Computed values

crystal & space group & theory & remark & excess enthalpy over a mechanical mixture of R$\bar{3}$ Te$_4$O$_9$ and R$\bar{3}$ Se$_4$O$_9$ [meV/atom] \\
\hline
Te$_5$Se$_3$O$_{18}$ & No. 146 & r²SCAN & doubtful: it includes the strain energy of another functional's geometry & -31.34 \\